First-principles data

At the r2SCAN ΔSCF on r2SCAN+rVV10 geometries level, a C atom (in CO; bonded to O, and to 2 Si of the surface) of reacted CO (inserted into a surface Si-Si bond) on clean Si(111)-(2×2) adatom–rest-atom surface (coverage 0.65 × 10¹⁴ cm⁻²) (remark: the real surface's full reconstruction is left out; other products may be lower; less sure, as electrons probably drifted into a level that the hole pulls down) shows a C 1s binding energy (referenced to the vacuum level of the adsorbate-free surface, calibrated to one measured line) of 290.41 eV. According to r2SCAN ΔSCF on r2SCAN+rVV10 geometries, a C atom (in C2H6Al; bonded to 3 H and Al; one of 2 alike) of reacted AlMe3 (split into C2H6Al (on O) and C2H6 (with CH3 from the slab, with no bond to the surface)) on (101) surface of α-cristobalite SiO2 with OCH3 at a coverage of 4.9 nm⁻² (coverage 0.61 × 10¹⁴ cm⁻²) (remark: its lab check passed, but had no case like this; other products may be lower) has a C 1s binding energy (referenced to the vacuum level of the adsorbate-free surface, calibrated to one measured line) of 287.61 eV. According to RPBE ΔSCF on r2SCAN+rVV10 geometries, a C atom (bonded to 2 H, N and C) of intact adsorbed (3-aminopropyl)triethoxysilane on Ru(0001) with one hcp-bound O atom per four top-layer Ru atoms (2×2 periodicity) (coverage 0.57 × 10¹⁴ cm⁻²) (remark: its lab check passed, but had no case like this) has a C 1s binding energy (referenced to the Fermi level, calibrated to one measured line) of 285.92 eV. According to PBEsol ΔSCF on r2SCAN+rVV10 geometries, a C atom (in C10H24N3W; bonded to 3 H and C; one of 6 alike) of reacted W(NtBu)2(NMe2)2 (split into C10H24N3W (on Mo) and C2H6N (on Mo)) on bare Mo(110) slab (coverage 0.65 × 10¹⁴ cm⁻²) (remark: its lab check passed, but had no case like this; other products may be lower; the hole is probably overscreened in this small cell; a charge-transfer final state, so the main line may lie higher) has a C 1s binding energy (referenced to the Fermi level, calibrated to one measured line) of 285.36 eV. According to HSE06 ΔSCF on r2SCAN+rVV10 geometries, a C atom (in C9H24HfN3; bonded to 3 H and N; one of 3 alike) of the adsorbed product of the step O-H* + Hf(NEtMe)4 → O-Hf(NEtMe)3* + HNEtMe on chlorinated α-Al2O3(0001) slab with a terminal Cl density of 5.1 nm⁻² and a bridging OH density of 5.1 nm⁻² (coverage 0.73 × 10¹⁴ cm⁻²) (remark: its lab check passed, but had no case like this; the product may have lower forms) has a C 1s binding energy (referenced to the vacuum level of the adsorbate-free surface, calibrated to one measured line) of 292.22 eV. At the HSE06 ΔSCF on r2SCAN+rVV10 geometries level, a C atom (bonded to 2 H, C and S) of intact adsorbed BuSH on pristine monoclinic ZrO2(-111) (coverage 0.75 × 10¹⁴ cm⁻²) (remark: its lab check passed, but had no case like this; at best metastable, as a reacted form is lower) shows a C 1s binding energy (referenced to the vacuum level of the adsorbate-free surface, calibrated to one measured line) of 290.77 eV. According to HSE06 ΔSCF on r2SCAN+rVV10 geometries, a C atom (bonded to 3 H and Al; one of 2 alike) of intact adsorbed AlHMe2 on a-HfO2 (6.7 OH/nm²) (coverage 0.84 × 10¹⁴ cm⁻²) (remark: its lab check passed, but had no case like this; one small patch, and a learned potential made the glass) has a C 1s binding energy (referenced to the vacuum level of the adsorbate-free surface, calibrated to one measured line) of 287.75 eV. At the PBEsol ΔSCF on r2SCAN+rVV10 geometries level, a C atom (in CH3; bonded to 3 H, and to 2 Cu of the surface) of the adsorbed product of the step AlMe3 → AlMe2* + Me* on bare Cu(110) slab (coverage 0.93 × 10¹⁴ cm⁻²) (remark: its lab check passed, but had no case like this; the product may have lower forms) shows a C 1s binding energy (referenced to the Fermi level, calibrated to one measured line) of 283.59 eV.